DFT results

crystal, space group, functional, result
BaAuIn6, P4/mmm, DFT-r2SCAN, electron occupation of the 5p subshell per indium atom 2.2; occupied In 5p band centre relative to EF -3.12 eV
Ba2CrF6, Cmce, r²SCAN+U, electron occupation of the 5p subshell per barium atom 5.9; normalized first moment of the occupied Ba 5p projected density of states about the VBM -12.94 eV; electron occupation of the 3d subshell per chromium atom 4.3; normalized first moment of the occupied Cr 3d projected density of states about the VBM -1.83 eV; electron occupation of the 2p subshell per fluorine atom 5.7; normalized first moment of the occupied F 2p projected density of states about the VBM -5.69 eV
CeRuSi3, I4mm, DFT-r2SCAN, electron occupation of the 5d subshell per cerium atom 2.4; occupied Ce 5d band centre relative to EF -3.14 eV; electron occupation of the 4f subshell per cerium atom 1.1; occupied Ce 4f band centre relative to EF -0.57 eV; electron occupation of the 4d subshell per ruthenium atom 7.6; occupied Ru 4d band centre relative to EF -2.85 eV
Cu8Al2Si, C2/m, DFT-r2SCAN, electron occupation of the 3d subshell per copper atom 9.7; occupied Cu 3d band centre relative to EF -3.67 eV; electron occupation of the 3p subshell per aluminum atom 2.7; occupied Al 3p band centre relative to EF -4.33 eV; electron occupation of the 3p subshell per silicon atom 3.4; occupied Si 3p band centre relative to EF -4.45 eV
C12H12Na2O14Rb2, P-1, r²SCAN+rVV10, electron occupation of the 4p subshell per rubidium atom 6.0; normalized first moment of the occupied Rb 4p projected density of states about the VBM -8.43 eV; electron occupation of the 1s subshell per hydrogen atom 0.6; normalized first moment of the occupied H 1s projected density of states about the VBM -5.23 eV; electron occupation of the 2p subshell per carbon atom 2.3; normalized first moment of the occupied C 2p projected density of states about the VBM -5.11 eV
K-phase YSiO2N, C2/c, DFT-r2SCAN, electron occupation of the 2p subshell per nitrogen atom 4.5; normalized first moment of the occupied N 2p projected density of states about the VBM -1.90 eV
Pd2RhTe4, C2/m, DFT-r2SCAN, electron occupation of the 4d subshell per palladium atom 9.2; occupied Pd 4d band centre relative to EF -3.45 eV; electron occupation of the 4d subshell per rhodium atom 8.4; occupied Rh 4d band centre relative to EF -2.78 eV; electron occupation of the 5s subshell per tellurium atom 1.8; occupied Te 5s band centre relative to EF -11.96 eV
La4Sn2O, I4/mmm, DFT-r2SCAN, electron occupation of the 5d subshell per lanthanum atom 1.9; occupied La 5d band centre relative to EF -1.95 eV; electron occupation of the 4f subshell per lanthanum atom 0.2; occupied La 4f band centre relative to EF -2.02 eV; electron occupation of the 5s subshell per tin atom 1.4; occupied Sn 5s band centre relative to EF -6.93 eV
V2Rh3Pt3, P-6m2, DFT-r2SCAN, electron occupation of the 3d subshell per vanadium atom 3.8; occupied V 3d band centre relative to EF -2.46 eV; electron occupation of the 4d subshell per rhodium atom 8.2; occupied Rh 4d band centre relative to EF -3.08 eV; electron occupation of the 5d subshell per platinum atom 8.8; occupied Pt 5d band centre relative to EF -4.32 eV
RaZrN2, P4/nmm, DFT-r2SCAN, electron occupation of the 4d subshell per zirconium atom 2.3; normalized first moment of the occupied Zr 4d projected density of states about the VBM -2.64 eV; electron occupation of the 2p subshell per nitrogen atom 4.4; normalized first moment of the occupied N 2p projected density of states about the VBM -1.84 eV
Sr2Pt3Ga4Al, P-4m2, DFT-r2SCAN, electron occupation of the 5d subshell per platinum atom 9.1; occupied Pt 5d band centre relative to EF -3.49 eV; electron occupation of the 4s subshell per gallium atom 1.3; occupied Ga 4s band centre relative to EF -6.66 eV; electron occupation of the 4p subshell per gallium atom 2.3; occupied Ga 4p band centre relative to EF -3.19 eV
pyrochlore Gd2Ru2O7, -, DFT-r2SCAN, electron occupation of the 5d subshell per gadolinium atom 1.1; normalized first moment of the occupied Gd 5d projected density of states about the VBM -4.69 eV; electron occupation of the 4f subshell per gadolinium atom 7.1; normalized first moment of the occupied Gd 4f projected density of states about the VBM -4.03 eV; electron occupation of the 4d subshell per ruthenium atom 5.9; normalized first moment of the occupied Ru 4d projected density of states about the VBM -3.57 eV
Pd2Au3Ga2, C2/m, DFT-r2SCAN, electron occupation of the 4d subshell per palladium atom 9.4; occupied Pd 4d band centre relative to EF -3.08 eV; electron occupation of the 5d subshell per gold atom 9.7; occupied Au 5d band centre relative to EF -4.72 eV; electron occupation of the 4s subshell per gallium atom 1.2; occupied Ga 4s band centre relative to EF -7.16 eV
C28H16Cu2F8N2O10, P-1, r²SCAN+rVV10, electron occupation of the 2p subshell per nitrogen atom 3.6; normalized first moment of the occupied N 2p projected density of states about the VBM -5.03 eV; electron occupation of the 1s subshell per hydrogen atom 0.6; normalized first moment of the occupied H 1s projected density of states about the VBM -6.06 eV; electron occupation of the 3d subshell per copper atom 9.3; normalized first moment of the occupied Cu 3d projected density of states about the VBM -1.94 eV
Sr2Au4Ga3Sb, P-4m2, DFT-r2SCAN, electron occupation of the 5s subshell per antimony atom 1.7; occupied Sb 5s band centre relative to EF -9.66 eV; electron occupation of the 5p subshell per antimony atom 3.7; occupied Sb 5p band centre relative to EF -3.56 eV
Sc2VFe5B2, P4/mbm, DFT-r2SCAN, electron occupation of the 3d subshell per scandium atom 2.0; occupied Sc 3d band centre relative to EF -2.30 eV; electron occupation of the 3d subshell per vanadium atom 3.9; occupied V 3d band centre relative to EF -2.20 eV; electron occupation of the 3d subshell per iron atom 6.8; occupied Fe 3d band centre relative to EF -2.63 eV